We ran r²SCAN+rVV10 on the reaction [C6H5S]* + Ru(tmm)(CO)3 → [C6H5S]Ru(tmm)(CO)2* + CO (Ru(tmm)(CO)3 = tricarbonyl(trimethylenemethane)ruthenium) at a full inhibitor layer of benzenethiol (bound by PhSH → C6H5S* + ½ H2; 2.8 per nm²) on bare TiN(100) (1.78 nm² cell) (remark: a spectator ligand has slipped on or left its metal; an unconfirmed saddle) and found that its length of the reacting Ru–S bond in the transition-state structure is 2.45 Å and its length of the reacting Ru–C bond in the transition-state structure is 2.00 Å.